Simulation summary

Task: estimate the r²SCAN result for a ZnAlON(010) slab (space group Pmc21, orthorhombic).
Answer: ionization energy 5.7 eV

Q: What does r²SCAN give for a CaBiAlTiO6(010) slab (space group Pc, monoclinic)?
A: The ionization energy is 5.8 eV.